DFT results

GaSbO4 [P21/c] | GAM | calculated band gap 1.36 eV
KYS2 [P-3m1] | DFT-PBEsol (remark: without LO-TO splitting) | top optical phonon 271 cm-1